DFT results

Task: estimate the HSE06 hybrid DFT result for Cr<sub>3</sub>PtAu<sub>4</sub> (space group P2/m, monoclinic).
Answer: calculated bandgap 0.00 eV

Task: estimate the vdW-DF3-opt1 result for Hf<sub>3</sub>Pt<sub>4</sub>Ge<sub>4</sub> (space group Immm, orthorhombic).
Answer: calculated bandgap 0.00 eV

Task: estimate the PBEsol+DMFT result for Rb2PdPtO4 (space group Amm2) (+1.2% biaxial strain in the (100) plane).
Answer: calculated bandgap 0.00 eV

Q: What does r2SCAN+D3(BJ) give for Ga<sub>8</sub>N<sub>4</sub>As<sub>3</sub>Sb (space group P3m1, trigonal)?
A: The calculated bandgap is 0.00 eV.

Task: estimate the HSE06 hybrid DFT result for Pt<sub>2</sub>Ga (space group P6<sub>3</sub>/mmc, hexagonal).
Answer: calculated bandgap 0.00 eV

Task: estimate the DFT-LDA result for IrO<sub>3</sub> (space group R-3c, rhombohedral) (+1% biaxial strain in the (11-20) plane).
Answer: calculated bandgap 0.00 eV

Q: What does optB88-vdW give for W2Mo2NbCrC6 (space group Cm) (-3.6% biaxial strain in the (001) plane, other dimensions held)?
A: The calculated bandgap is 0.00 eV.

Q: What does AM05 give for Fe<sub>2</sub>NiZnP (space group P4/mmm, tetragonal) (remark: not the ground state)?
A: The calculated bandgap is 0.00 eV.

Q: What does DFT (PBEsol) give for Ca₂CoWO₆ (space group Fm3̄m) (remark: doubtful: the cell isn't fully relaxed)?
A: The calculated bandgap is 0.00 eV.

Q: What does DD-RSH-CAM give for W<sub>2</sub>MoSe<sub>6</sub> (space group P-6m2, hexagonal) (at 0.5 GPa)?
A: The calculated bandgap is 1.46 eV.

Q: What does BEEF-vdW give for CoRh<sub>2</sub>Se<sub>4</sub> (space group C2/m, monoclinic) (+1.8% shear strain between [001] and [010])?
A: The calculated bandgap is 0.00 eV.

Q: What does PBEsol+DMFT give for Ti<sub>2</sub>TaVN<sub>2</sub> (space group P4mm, tetragonal)?
A: The calculated bandgap is 0.00 eV.

Q: What does HISS give for NiZn (space group Pm-3m, cubic) (on the lattice of NiNb)?
A: The calculated bandgap is 0.00 eV.

Q: What does HSE06+D3(BJ) give for Ta4SeS11 (space group Pm) (+1% biaxial strain in the (010) plane)?
A: The calculated bandgap is 0.37 eV.

Q: What does HISS give for LaY<sub>2</sub>O<sub>4</sub> (space group Cmcm, orthorhombic) (-1.5% biaxial strain in the (001) plane)?
A: The calculated bandgap is 0.00 eV.

Task: estimate the HSE06 hybrid DFT result for Mn<sub>9</sub>Cd<sub>3</sub>CN<sub>2</sub> (space group P-3m1, trigonal).
Answer: calculated bandgap 0.00 eV

Task: estimate the QSGW result for antiperovskite Ca<sub>3</sub>SnO (space group Pm-3m, cubic) (+0.75% biaxial strain in the (110) plane).
Answer: calculated bandgap 0.79 eV

Task: estimate the HSE06 hybrid DFT result for PbNbO3 (space group Pm-3m).
Answer: calculated bandgap 0.00 eV

Q: What does HISS give for Ti<sub>3</sub>Sn (space group Cmcm, orthorhombic)?
A: The calculated bandgap is 0.00 eV.

Task: estimate the vdW-DF-cx result for Co<sub>2</sub>Ag<sub>3</sub>Al<sub>3</sub> (space group P4/mmm, tetragonal) (at 7.5 GPa).
Answer: calculated bandgap 0.00 eV

Q: What does HSEsol+SOC give for Ta<sub>2</sub>Cr (space group I4/mmm, tetragonal) (+1% uniaxial strain along [110], other dimensions held)?
A: The calculated bandgap is 0.00 eV.

Task: estimate the r2SCAN0 result for C<sub>7</sub>H<sub>8</sub>Cl<sub>2</sub>O<sub>4</sub> (space group C2, monoclinic) (at 4 GPa).
Answer: calculated bandgap 6.24 eV

Task: estimate the optB86b-vdW result for VGe<sub>2</sub> (space group P6<sub>2</sub>22, hexagonal) (+2% biaxial strain in the (0001) plane, other dimensions held).
Answer: calculated bandgap 0.00 eV

Task: estimate the HSE06 hybrid DFT result for PbSnSe<sub>2</sub> (space group Amm2, orthorhombic) (+1% uniaxial strain along [010]).
Answer: calculated bandgap 0.88 eV

In the lab, S (Fddd) shows a band gap of 2.6 eV (300 K).
Task: estimate the GW (G₀W₀@PBE) result for S (space group P3<sub>2</sub>21, trigonal).
Answer: calculated bandgap 3.71 eV

Task: estimate the rev-vdW-DF2 result for MoClI3 (space group P63mc).
Answer: calculated bandgap 0.31 eV

Task: estimate the r2SCAN meta-GGA result for LaPtSn<sub>2</sub>Si (space group I4mm, tetragonal).
Answer: calculated bandgap 0.00 eV

Task: estimate the HSE06 hybrid DFT result for InB3N4 (space group Amm2) (+0.75% biaxial strain in the (010) plane).
Answer: calculated bandgap 1.99 eV

Q: What does HSE06 hybrid DFT give for Sn<sub>3</sub>Br<sub>2</sub>I<sub>4</sub> (space group P-3m1, trigonal)?
A: The calculated bandgap is 2.22 eV.

Experiment gives Se (hexagonal (grey, metallic), P3121) a band gap of 1.79 eV (300 K).
Task: estimate the r2SCAN+SOC result for Se (space group P42/mnm).
Answer: calculated bandgap 0.00 eV

Q: What does DFT (PBEsol) give for LaCoNiGa<sub>5</sub> (space group C2/c, monoclinic)?
A: The calculated bandgap is 0.00 eV.

Q: What does HSE06 hybrid DFT give for LaTa<sub>2</sub>Ge<sub>2</sub> (space group I4/mmm, tetragonal) (+1.5% biaxial strain in the (100) plane)?
A: The calculated bandgap is 0.00 eV.